First-principles data

HSE06 on r2SCAN geometries run on a-InGaZnO4 model prepared by cooling at 270 K/ps, Zn atom (neighbours O at 1.90, 2.01 and 2.04 Å; H at 1.63 Å; nearest metal Zn at 2.68 Å; 1.63 Å from the defect) at an O vacancy holding one H (charge 0; as H on metal; the missing O was bonded to 1 In, 1 Ga and 2 Zn; nearest metals Zn at 1.7 Å, In at 2.1 Å, Ga at 2.3 Å, Zn at 2.4 Å and In at 3.4 Å) (remark: a learned potential made the glass; it may ionize in a larger cell; this form is never the stable one in HSE06) finished: s-orbital spin population in the atom's PAW sphere = 0.021 electrons, p contribution to the atom's net spin in its projector augmented-wave (PAW) sphere = 0.019 electrons, local d spin magnetization in the PAW sphere = 0.008 electrons
LAK on r2SCAN geometries run on non-crystalline In-Ga oxide of metal composition In:Ga = 1:5, Ga atom (neighbours O at 1.85, 1.90, 1.99, 2.04 and 2.29 Å; H at 1.84 Å; nearest metal Ga at 2.77 Å; 1.84 Å from the defect) with the most spin in its sphere at an O vacancy holding two H (charge +1; as H2; the missing O was bonded to 3 Ga; nearest metals Ga at 2.2 Å, Ga at 2.2 Å, Ga at 2.5 Å, In at 3.5 Å and Ga at 3.7 Å) (remark: a learned potential made the glass; it may ionize in a larger cell; this form is never the stable one in HSE06) finished: s-orbital spin population in the atom's PAW sphere = 0.065 electrons, p contribution to the atom's net spin in its projector augmented-wave (PAW) sphere = 0.058 electrons, local d spin magnetization in the PAW sphere = 0.016 electrons
DFT (r2SCAN) run on amorphous phase of In-Ga-Zn-O with 5:1:6 cation stoichiometry, O atom (neighbours Ga at 1.89 Å (which has 3 O), Zn at 1.99 Å (4 O), Zn at 2.02 Å (4 O), Zn at 2.11 Å (4 O); 3.04 Å from the defect) at an O vacancy (charge +1; the missing O was bonded to 1 In, 1 Ga and 1 Zn; nearest metals Ga at 1.8 Å, Zn at 2.1 Å, In at 2.4 Å, Zn at 3.3 Å and Zn at 3.8 Å) (remark: a learned potential made the glass; it may ionize in a larger cell; this form is never the stable one in HSE06) finished: s-orbital spin population in the atom's PAW sphere = 0.007 electrons, p contribution to the atom's net spin in its projector augmented-wave (PAW) sphere = 0.056 electrons
HSE06 on r2SCAN geometries run on non-crystalline Ga-Zn oxide of metal composition Ga:Zn = 1:2, O atom (neighbours Ga at 1.83 Å (which has 3 O), Zn at 1.93 Å (4 O), Zn at 1.96 Å (4 O); 2.92 Å from the defect) at an O vacancy (charge +1; the missing O was bonded to 1 Ga and 3 Zn; nearest metals Ga at 2.0 Å, Zn at 2.2 Å, Zn at 2.3 Å, Zn at 2.7 Å and Zn at 3.3 Å) (remark: a learned potential made the glass; this form is never the stable one in HSE06) finished: s-orbital spin population in the atom's PAW sphere = 0.008 electrons, p contribution to the atom's net spin in its projector augmented-wave (PAW) sphere = 0.076 electrons
HSE06 on r2SCAN geometries run on amorphous phase of In-Ga-Zn-O with 2:3:1 cation stoichiometry, O atom (neighbours Zn at 1.95 Å (which has 4 O), In at 2.11 Å (5 O), In at 2.15 Å (5 O), In at 2.22 Å (6 O); 3.22 Å from the defect) at an O vacancy (charge +1; the missing O was bonded to 2 In, 1 Ga and 1 Zn; nearest metals In at 1.9 Å, Zn at 2.2 Å, In at 2.4 Å, Ga at 2.6 Å and Ga at 3.7 Å) (remark: a learned potential made the glass; it may ionize in a larger cell; this form is never the stable one in HSE06) finished: s-orbital spin population in the atom's PAW sphere = 0.007 electrons, p contribution to the atom's net spin in its projector augmented-wave (PAW) sphere = 0.043 electrons
LAK on r2SCAN geometries run on amorphous In-Zn oxide (In:Zn = 1:5), Zn atom (neighbours O at 1.97, 1.99 and 2.01 Å; H at 1.67 Å; nearest metal Zn at 3.00 Å; 1.67 Å from the defect) at interstitial H (charge 0; as H on metal; nearest metals Zn at 1.7 Å, Zn at 1.7 Å, In at 2.8 Å, Zn at 3.0 Å and In at 3.0 Å) (remark: a learned potential made the glass; the structure isn't a minimum in HSE06; this form is never the stable one in HSE06) finished: s-orbital spin population in the atom's PAW sphere = -0.004 electrons, p contribution to the atom's net spin in its projector augmented-wave (PAW) sphere = 0.006 electrons, local d spin magnetization in the PAW sphere = 0.024 electrons
LAK on r2SCAN geometries run on amorphous phase of In-Ga-Zn-O with 3:2:1 cation stoichiometry, O atom (neighbours Ga at 1.87 Å (which has 5 O), Ga at 2.00 Å (5 O), In at 2.25 Å (6 O); 2.87 Å from the defect) at an O vacancy holding one H (charge 0; as H on metal; the missing O was bonded to 1 In, 1 Ga and 1 Zn; nearest metals Ga at 1.9 Å, In at 2.0 Å, Zn at 2.3 Å, In at 2.8 Å and Ga at 3.0 Å) (remark: a learned potential made the glass; it may ionize in a larger cell; this form is never the stable one in HSE06) finished: s-orbital spin population in the atom's PAW sphere = 0.005 electrons, p contribution to the atom's net spin in its projector augmented-wave (PAW) sphere = 0.036 electrons
DFT (r2SCAN) run on amorphous phase of In-Ga-Zn-O with 10:1:1 cation stoichiometry, O atom (neighbours Ga at 1.83 Å (which has 3 O), In at 2.16 Å (5 O), In at 2.29 Å (5 O); 2.95 Å from the defect) at an O vacancy (charge +1; the missing O was bonded to 3 In and 1 Ga; nearest metals Ga at 1.9 Å, In at 2.3 Å, In at 2.5 Å, In at 2.8 Å and In at 3.5 Å) (remark: a learned potential made the glass; this form is never the stable one in HSE06) finished: s-orbital spin population in the atom's PAW sphere = 0.005 electrons, p contribution to the atom's net spin in its projector augmented-wave (PAW) sphere = 0.062 electrons
HSE06 on r2SCAN geometries run on non-crystalline In-Zn oxide of metal composition In:Zn = 1:1, O atom (neighbours Zn at 1.98 Å (which has 4 O), In at 2.18 Å (6 O), In at 2.19 Å (5 O), Zn at 2.29 Å (4 O); 2.3 Å from the defect) at interstitial H (charge 0; as H on metal; nearest metals Zn at 1.7 Å, Zn at 1.8 Å, In at 3.0 Å, In at 3.1 Å and Zn at 3.2 Å) (remark: a learned potential made the glass; the structure isn't a minimum in HSE06; this form is never the stable one in HSE06) finished: s-orbital spin population in the atom's PAW sphere = 0.004 electrons, p contribution to the atom's net spin in its projector augmented-wave (PAW) sphere = 0.129 electrons
LAK on r2SCAN geometries run on amorphous phase of In-Ga-Zn-O with 1:4:1 cation stoichiometry, In atom (neighbours O at 2.05, 2.08, 2.11, 2.19 and 2.27 Å; nearest metal Ga at 2.92 Å; 3.87 Å from the defect) at an O vacancy (charge +1; the missing O was bonded to 3 Ga; nearest metals Ga at 1.8 Å, Ga at 2.0 Å, Ga at 2.2 Å, Ga at 3.1 Å and Zn at 3.1 Å) (remark: a learned potential made the glass; it may ionize in a larger cell; this form is never the stable one in HSE06) finished: s-orbital spin population in the atom's PAW sphere = 0.006 electrons, p contribution to the atom's net spin in its projector augmented-wave (PAW) sphere = 0.001 electrons, local d spin magnetization in the PAW sphere = 0.000 electrons
HSE06 on r2SCAN geometries run on non-crystalline Ga-Zn oxide of metal composition Ga:Zn = 5:1, Ga atom (neighbours O at 1.84, 1.86 and 1.89 Å; nearest metal Ga at 2.96 Å; 1.66 Å from the defect) with the most spin in its sphere at an O vacancy (charge +1; the missing O was bonded to 3 Ga; nearest metals Ga at 1.7 Å, Ga at 1.9 Å, Ga at 2.1 Å, Ga at 2.8 Å and Zn at 3.1 Å) (remark: a learned potential made the glass; this form is never the stable one in HSE06) finished: s-orbital spin population in the atom's PAW sphere = 0.097 electrons, p contribution to the atom's net spin in its projector augmented-wave (PAW) sphere = 0.104 electrons, local d spin magnetization in the PAW sphere = 0.013 electrons
LAK on r2SCAN geometries run on non-crystalline In-Ga oxide of metal composition In:Ga = 3:1, In atom (neighbours O at 2.08, 2.08, 2.14, 2.18 and 2.29 Å; nearest metal In at 3.11 Å; 3.27 Å from the defect) at an O vacancy holding one H (charge 0; as H on metal; the missing O was bonded to 4 In; nearest metals In at 1.9 Å, In at 2.0 Å, In at 2.4 Å, In at 3.8 Å and In at 3.8 Å) (remark: a learned potential made the glass; it may ionize in a larger cell; this form is never the stable one in HSE06) finished: s-orbital spin population in the atom's PAW sphere = 0.006 electrons, p contribution to the atom's net spin in its projector augmented-wave (PAW) sphere = 0.004 electrons, local d spin magnetization in the PAW sphere = 0.001 electrons